Calculated properties

formula; symmetry; system; method; remark; result
La2Cu3ZnAl4; P-4m2; neutral antisite copper on the aluminum sublattice (Cu_{Al}) (site 1 of 3), 30-atom cell; HISS; -; near-Fermi-level density of states (DOS, window half-width ≈ 0.4 eV) 0.450 states/eV per atom
W2GeSi3; P21/m; -; PBEsol; -; near-Fermi-level density of states (DOS, window half-width ≈ 0.4 eV) 0.158 states/eV per atom
Ba2Cu2CoO2Se2; I4/mmm; -; PBEsol; -; "near-Fermi-level density of states (DOS, window half-width ≈ 0.4 eV) 0.485 states/eV per atom; spin polarization ratio near the Fermi energy -53.23 %; maximum site-projected spin moment 1.803 μB"
CaAu6Zn6; P6/mmm; neutral antisite zinc on the gold sublattice (Zn_{Au}) (15-fold site), 39-atom cell; PBEsol; -; near-Fermi-level density of states (DOS, window half-width ≈ 0.4 eV) 0.316 states/eV per atom
La4PtSeTe2; Imma; -; PBEsol; -; near-Fermi-level density of states (DOS, window half-width ≈ 0.4 eV) 0.731 states/eV per atom
W2B; I4/mcm; Al substituting for W, 1 in 16; vdW-DF-cx; -; near-Fermi-level density of states (DOS, window half-width ≈ 0.4 eV) 0.483 states/eV per atom
Rh4ZnGe2; P4/mmm; lithium dopant on a zinc site (Li_{Zn}), 1 in 4; PBEsol; -; near-Fermi-level density of states (DOS, window half-width ≈ 0.4 eV) 0.396 states/eV per atom
CaPd4Al6; P-6m2; neutral Pd-on-Al antisite (12-fold site), 33-atom cell; PBEsol; -; near-Fermi-level density of states (DOS, window half-width ≈ 0.4 eV) 0.384 states/eV per atom
A15 Nb3Ir; -; -; MS0; -; near-Fermi-level density of states (DOS, window half-width ≈ 0.4 eV) 0.712 states/eV per atom
Y4Zn4AlPb; P4/m; -; PBEsol; doubtful; near-Fermi-level density of states (DOS, window half-width ≈ 0.4 eV) 0.681 states/eV per atom
Ti2NiZn5; I4/mmm; -; optB86b-vdW; -; near-Fermi-level density of states (DOS, window half-width ≈ 0.4 eV) 0.659 states/eV per atom
Ca4Cu; Cc; -; HSE06; -; near-Fermi-level density of states (DOS, window half-width ≈ 0.4 eV) 0.744 states/eV per atom
NbWV2S8; Pmm2; neutral vacant sulfur site (Va_{S}) (next to 1 V and 2 W), 24-atom cell; vdW-DF-cx; -; "near-Fermi-level density of states (DOS, window half-width ≈ 0.4 eV) 0.535 states/eV per atom; spin polarization ratio near the Fermi energy -5.35 %; total spin magnetic moment of the cell 3.792 μB; maximum site-projected spin moment 1.028 μB"
Sc4Zr; C2/m; hafnium dopant on a scandium site (Hf_{Sc}), 1 in 24; r²SCAN+SOC; -; near-Fermi-level density of states (DOS, window half-width ≈ 0.4 eV) 1.449 states/eV per atom
CrB-type ZrSi; -; cadmium dopant on a zirconium site (Cd_{Zr}), 25% Cd; vdW-DF2; -; near-Fermi-level density of states (DOS, window half-width ≈ 0.4 eV) 0.508 states/eV per atom
In3Al2N4As; Cm; germanium dopant on an aluminum site (Ge_{Al}) (next to 1 N), 1 in 6; HSEsol; -; near-Fermi-level density of states (DOS, window half-width ≈ 0.4 eV) 0.056 states/eV per atom
RuNiAl12; Amm2; neutral hydrogen interstitial defect (H_{i}), 28-atom cell; PBEsol; -; near-Fermi-level density of states (DOS, window half-width ≈ 0.4 eV) 0.393 states/eV per atom
NbB2; P6_3/mmc; -; PBEsol; -; near-Fermi-level density of states (DOS, window half-width ≈ 0.4 eV) 0.125 states/eV per atom
Nb5B2P; I4/mcm; -; vdW-DF-cx; -; near-Fermi-level density of states (DOS, window half-width ≈ 0.4 eV) 0.295 states/eV per atom
Y2Cu3Zn4Al; P-4m2; -; HSEsol; -; near-Fermi-level density of states (DOS, window half-width ≈ 0.4 eV) 0.426 states/eV per atom
hexagonal GaTe; -; iron dopant on a gallium site (Fe_{Ga}), 1 in 16; r²SCAN+D3(BJ); -; "near-Fermi-level density of states (DOS, window half-width ≈ 0.4 eV) 0.124 states/eV per atom; spin polarization ratio near the Fermi energy -44.17 %; total spin magnetic moment of the cell 4.567 μB; maximum site-projected spin moment 3.474 μB"
V6PtGa; Pm-3; tin dopant on a gallium site (Sn_{Ga}), 1 in 4; r²SCAN+SOC; -; near-Fermi-level density of states (DOS, window half-width ≈ 0.4 eV) 1.111 states/eV per atom
Au4Cu3In; C2/m; neutral vacant copper site (Va_{Cu}) (next to 8 Au and 4 Cu), 32-atom cell; AM05; -; near-Fermi-level density of states (DOS, window half-width ≈ 0.4 eV) 0.316 states/eV per atom
HfSnS3Te; Cm; -; vdW-DF-C09; -; near-Fermi-level density of states (DOS, window half-width ≈ 0.4 eV) 0.118 states/eV per atom
Ca6Mg2N; Fm-3m; neutral interstitial calcium (Ca_{i}), 36-atom cell; HSE06; -; near-Fermi-level density of states (DOS, window half-width ≈ 0.4 eV) 0.611 states/eV per atom
Sn4Ge5Si7; Cm; neutral interstitial germanium (Ge_{i}), 32-atom cell; HSE06; -; near-Fermi-level density of states (DOS, window half-width ≈ 0.4 eV) 0.195 states/eV per atom
NbMoS2Se2; Pm; neutral vacant sulfur site (Va_{S}) (site 1 of 4), 24-atom cell; BEEF-vdW; -; near-Fermi-level density of states (DOS, window half-width ≈ 0.4 eV) 0.512 states/eV per atom
rock-salt NbC; Fm-3m; Pt substituting for Nb, 1 in 27; PBEsol; -; near-Fermi-level density of states (DOS, window half-width ≈ 0.4 eV) 0.391 states/eV per atom
HfTi2Al4; I4/mmm; Pb substituting for Al, 1 in 16; r2SCAN; -; near-Fermi-level density of states (DOS, window half-width ≈ 0.4 eV) 0.640 states/eV per atom
Sc3HfZn4; P4/mmm; -; r2SCAN; -; near-Fermi-level density of states (DOS, window half-width ≈ 0.4 eV) 0.697 states/eV per atom
cubic FeZrF6; -; -; LDA; -; "near-Fermi-level density of states (DOS, window half-width ≈ 0.4 eV) 0.505 states/eV per atom; spin polarization ratio near the Fermi energy -100 %; maximum site-projected spin moment 3.665 μB"
TiRu2IrCo4; C2/m; rhodium dopant on a cobalt site (Rh_{Co}) (site 1 of 3), 1 in 16; HISS; -; near-Fermi-level density of states (DOS, window half-width ≈ 0.4 eV) 0.619 states/eV per atom